Computed values

Formula	Case	Method	Remark	E(σ_max) for electron-impact ionization [eV]
gaseous SnMe(OH)3	name: trihydroxo(methyl)tin	binary-encounter-Bethe (BEB) theory on G0W0 levels//ωB97X-D3(BJ)	not checked against measurements	82
gaseous Zn(NCO)2	name: bis(isocyanato)zinc	binary-encounter-Bethe (BEB) theory on G0W0 levels//ωB97X-D3(BJ)	not checked against measurements	98
gaseous P(iPr)3	name: triisopropylphosphine	binary-encounter-Bethe (BEB) theory on G0W0 levels//ωB97X-D3(BJ)	not checked against measurements	70
gaseous SbMe2(OiPr)	name: isopropoxodimethylantimony	binary-encounter-Bethe (BEB) theory on Hartree-Fock orbitals with an ωB97M-V threshold	not checked against measurements	73